Formula	Space group	System	Theory	Remark	Result
Y-doped polar orthorhombic Hf₀.₅Zr₀.₅O₂ (Pca2₁) with Y on 12.5% of cation sites and charge-compensating vacancies on 3.12% of O sites	-	stress-free, Hf₁₄Zr₁₄Y₄O₆₂ SQS supercell, one configuration	r2SCAN+rVV10	-	average effective coordination number of O 3.4; average bond length of O 2.144 Å
OSG (SiCOH) with one methyl group per three Si atoms (modeled as Si₃₀C₁₀O₅₅H₃₀)	-	one NH3 molecule, at the TS, bottleneck of one cell, ring = 10 Si + 10 O, d(bottleneck center–nearest atom) = 0.9 Å in the unperturbed host, guest–host d_min = 2.10 Å for H···O	r2SCAN+rVV10	the glass is a bond-switching model; a lower path may be missing	harmonic wavenumber ν̃ of the highest-frequency guest mode in a rigid glass matrix 3620 cm^-1; guest harm. vib. freq. (2nd highest, glass fixed) 3590 cm^-1; 3rd highest harmonic frequency of the guest (host atoms fixed) 3470 cm^-1; 4th largest harmonic wavenumber of the guest species with the host immobilized 1650 cm^-1; 5th largest harmonic wavenumber of the guest species with the host immobilized 1620 cm^-1; 6th largest harmonic wavenumber of the guest species with the host immobilized 1040 cm^-1
reaction of adsorbed EtCp with adsorbed O to form cyclo[C(CH₂CH₂)CHCHCHCH]* and OH* on the Mo(110) surface	-	-	RPBE//rev-vdW-DF2	not checked against measurements	reaction energy with each species adsorbed separately 0.98 eV
polar orthorhombic (Pca21) ZrO2 with Ta on 3.12% of the cation sites and N on 1.56% of the anion sites	-	stress-free, one quasi-random Zr31TaO63N cell, lowest unconstrained path found for polarization reversal in 32 formula units	HSE06 on r2SCAN+rVV10 geometries	-	theoretical band gap (at the transition state) 5.23 eV
rhodium	Fm-3m	migration of a substitutional Ge impurity atom into a neighboring V_Rh, jump distance 2.69 Å, fractional displacement (0, 0.5, 0.5)	r²SCAN	not checked against measurements	migration barrier 0.46 eV
the aqueous equilibrium [LaF3(H2O)5] + F⁻ ⇌ [LaF4(H2O)3]⁻ + 2 H2O	-	-	r2SCAN-D4/SMD//B3LYP-D4 with no outer waters	the same calculation in ωB97M-V/SMD missed its lab check; the method's mean absolute error on like measurements is 8.8 log units	common logarithm of the equilibrium binding constant at 25 °C 12.2
bare W(110) surface	-	reaction Hf(NMe2)4 → C8H23HfN4* + H* (by C-H scission; Hf(NMe2)4 = tetrakis(dimethylamido)hafnium) at a full inhibitor layer of 1,2,4-triazole (bound by triazole → C2H3N3*; 2.7 per nm²), 1.48 nm² of surface per supercell	optB88-vdW//r2SCAN+rVV10	not checked against measurements	apparent barrier (transition state vs. separated reactants) -1.21 eV; activation barrier relative to the adsorbed state 0.31 eV; change in transition-state energy on inhibition, inhibited minus uninhibited, most favourable site on each surface 1.72 eV; reaction energy to the adsorbed products, relative to the separated reactants -1.73 eV
amorphous InGaZnO4 of low density (5.24 g/cm³)	-	O atom (bonded to 1 In and 2 Ga; 2.76 Å from the defect) at an O vacancy holding one H (charge +1; as H on metal; the missing O was bonded to 2 Ga and 1 Zn; nearest metals Ga at 1.9 Å, Zn at 2.7 Å, Ga at 3.1 Å, Zn at 3.2 Å and Ga at 3.3 Å)	r²SCAN	not checked against measurements; a learned potential made the glass; without the cell's charged background, about 0.2 eV higher per unit of positive charge; with the core hole its sign may differ	O 1s binding energy shift in the initial-state approximation, relative to the O mean in the pristine film 0.41 eV; initial-state chemical shift of the O 1s XPS binding energy from the same atom's defect-free value 0.13 eV
aqueous conversion of [Cu(HPO4)(H2O)4] (square pyramidal, doublet, ligand bound by 1 phosphoryl O, protonated at phosphoryl O) to [Cu(HPO4)(H2O)3] (square pyramidal, doublet, ligand bound by 2 phosphoryl O, protonated at phosphoryl O)	-	balanced by liquid water; ligand, in any protonation state: phosphate	r2SCAN-D4/SMD//B3LYP-D4 with no outer waters	not checked against measurements	standard Gibbs energy difference (products − reactants) at 25 °C -0.2 kJ/mol
corundum (alumina)	-	Mn_Al center, q = -1, S = 5/2, without phonon–carrier scattering, orientational average	PBEsol (partly with r2SCAN force constants) + T-matrix and Boltzmann transport	the same calculation in r2SCAN missed its lab check on dopants that give free carriers; the defect's scattering is probably a little low; leaves out scattering by the defect's spin or reorientation	lattice thermal conductivity at 300 K for a defect concentration of 1 × 10¹⁷ cm⁻³ 36.5 W/(m K); lattice thermal conductivity κL (300 K, 1e18 defects/cm³) 36.3 W/(m K); κph (T = 300 K, n_def = 1 × 10¹⁹ cm⁻³) 35.4 W/(m K); lattice thermal conductivity at 300 K for a defect concentration of 1 × 10²⁰ cm⁻³ 29.7 W/(m K); lattice thermal conductivity κL (300 K, 1e21 defects/cm³) 17.5 W/(m K)
gas-phase reaction Se(NHtBu)2 → Se(NH2)(NHtBu) + Me2C=CH2	-	-	transition-state theory on PBE0-D3(BJ)	not checked against measurements	log10 k_uni (s⁻¹) in the high-pressure limit at 200 °C -15.7; log10 k_uni (s⁻¹) in the high-pressure limit at 300 °C -10.5; log10 k_uni (s⁻¹) in the high-pressure limit at 400 °C -6.9
the aqueous cleavage of the Si-H bond of Si(OSiH3)3-H (a cluster model of silicon's native oxide) by water (helped by F⁻)	-	3 further explicit waters, etchant at 1 mol/L, associative path	ωB97M-V/C-PCM//B3LYP-D4	this method missed its lab check	Gibbs energy of activation at 25 °C taken as the largest increase from the reactants or any preceding minimum 88.7 kJ/mol; log₁₀(k_TST/s⁻¹) per bond (25 °C, [etchant] = 1 M) -2.8